Simulation summary

Within r2SCAN+D3(BJ)-ATM+SOC, Ce<sub>2</sub>CuPtIn (Pmc2<sub>1</sub>, orthorhombic) (remark: doubtful: it includes the strain energy of another functional's geometry) is found to have an enthalpy of mixing ΔH<sub>mix</sub> from the P4/mbm end members Ce<sub>2</sub>Pt<sub>2</sub>In and Ce<sub>2</sub>Cu<sub>2</sub>In of -23.45 meV/atom.
Ce4Cu3PtIn2 (Amm2) was studied in HSE12s (remark: doubtful: it includes the strain energy of another functional's geometry), where its enthalpy of mixing ΔH<sub>mix</sub> from the P4/mbm end members Ce<sub>2</sub>Pt<sub>2</sub>In and Ce<sub>2</sub>Cu<sub>2</sub>In equals -21.25 meV/atom.